DFT results

YAgS₂(100) (C2, #5), film thickness 6.6 Å; r²SCAN+D3(BJ)-ATM; electron affinity χ 3.39 eV
CsLaTe2 (R-3m), (11-20) surface, 9.4 Å film; r²SCAN+D3(BJ)-ATM; electron affinity χ 2.39 eV
LiLa₂SbO₆(010) (P2₁/c, #14), film thickness 5.7 Å; HSE06; electron affinity χ 2.35 eV
BaRhO₆I(112̄0) (P312, #149), film thickness 10.5 Å; PBEsol; electron affinity χ 4.70 eV
BaCaSn(001) (Pnma, #62), film thickness 9.6 Å; HSE03; electron affinity χ 1.96 eV
Y4CSn2 (I4/mmm), (100) surface, 4.7 Å film; r²SCAN; electron affinity χ 2.78 eV
Li₂TeF₆(101̄0) (P3̄1m, #162), film thickness 13.1 Å; HSE06; electron affinity χ 1.77 eV
InSbSe₃ (Cmc2₁, #36), two-dimensional crystal, number of layers: 1; TM; electron affinity χ 4.60 eV
MgBeSe₂(112̄0) (P3m1, #156), film thickness 7.8 Å; PBE0@PBE; electron affinity χ 2.26 eV
Mg₂HgZnSe₄(100) (I4̄2m, #121), film thickness 14.8 Å; HSE06; electron affinity χ 3.93 eV
black orthorhombic caesium lead iodide(010), film thickness 9.5 Å; PBEsol; electron affinity χ 2.97 eV
GdCuO2, (11-20) film, about 7 Å thick (on the ordered crystal's own axes), with Ga for the outermost Gd; PBEsol; electron affinity χ 3.76 eV
Mg₂HfO₄(100) (C2/m, #12), film thickness 10.6 Å; rev-vdW-DF2; electron affinity χ 2.56 eV
CoC₄N₂H₄Cl₂ (Cmmm, #65), two-dimensional crystal, number of layers: 1; rVV10 (remark: doubtful); electron affinity χ 4.31 eV
SnZnS₂ (Cm, #8), two-dimensional crystal, 3 monolayers; r²SCAN+D3(BJ) (remark: doubtful); electron affinity χ 4.14 eV
HgZnTe₂(110) (I4̄2d, #122), film thickness 6.7 Å; r²SCAN; electron affinity χ 3.76 eV
Zn₂SnSiAs₄(100) (I4̄2m, #121), film thickness 14.2 Å; r²SCAN+D3(BJ); electron affinity χ 4.83 eV
AlP (P42/mnm), (001) surface, 7.8 Å film; r²SCAN; electron affinity χ 3.60 eV
TlSe-type thallium monosulfide(101), film thickness 7.7 Å; SCAN; electron affinity χ 3.76 eV
CdI₂ (cadmium(II) iodide), two-dimensional crystal; r²SCAN+rVV10; electron affinity χ 3.73 eV
KScSe₂, (112̄0)-cut slab, slab thickness of about 14 Å, indexed in the ordered cell, K atoms nearest the surface replaced with Ag; PBEsol; electron affinity χ 4.15 eV
Zn₅SSe₃Te(112̄0) (R3m, #160), film thickness 8.0 Å; PBEsol; electron affinity χ 3.71 eV
AsSe2, neutral Se vacancy (next to 1 As) in a sheet, 30-atom cell; HSE06 (remark: doubtful); electron affinity χ 3.76 eV
BiBO₃ (bismuth orthoborate) (P2₁/c, #14), (100) facet, film thickness 12.4 Å; PBEsol; electron affinity χ 2.26 eV